DFT results

Task: estimate the r2SCAN on HSE06 geometries result for Co on Ga's site in wurtzite GaN (P63mc) (charge +1, spin 5/2, about C3v symmetry, nucleus: Ga with 4 N at 1.94 to 1.96 Å, 5.2 Å from the atom with the most spin).
Answer: e²qQ/h for ⁶⁹Ga 5.27 MHz and Voronoi spin population of the atom -0.001 electrons

Task: estimate the HSE06 result for a magnesium-on-gallium substitution next to an indium-on-gallium substitution in monoclinic gallium oxide (charge 0, spin 1/2, on the Ga site with 6 O at a mean 2.00 Å and the Ga site with 6 O at a mean 2.00 Å, about C1 symmetry, nucleus: Ga with 6 O at 1.93 to 2.09 Å, 2.09 Å from the atom with the most spin).
Answer: e²qQ/h for ⁶⁹Ga 20.1 MHz, quadrupole asymmetry parameter 0.29, Voronoi spin population of the atom -0.006 electrons, s-projected spin magnetization within the atom's PAW sphere -0.003 electrons and Np↑ − Np↓ in the atom's PAW sphere -0.005 electrons